Computed values

monoclinic P21/c Hf0.25Zr0.75O2 with 12.5% cation-site Ga doping and 3.12% of O sites vacant for charge compensation, 0 GPa, Zr21Hf7Ga4O62 quasirandom supercell, single configuration by HSE06 hybrid DFT → direction-averaged clamped-strain static permittivity 18.2, smallest principal component of the clamped static dielectric tensor 16.2, intermediate principal clamped static permittivity ε^S 18.3, largest principal static dielectric constant at fixed strain 20.2
Ru2Al3 (space group I4/mmm), neutral Al vacancy, rich limits set by the pure elements or spontaneous vacancies, ignoring other compounds by optB86b-vdW on r2SCAN geometries (remark: not checked against measurements) → Ru-rich formation energy 1.87 eV, Al-rich formation energy 2.98 eV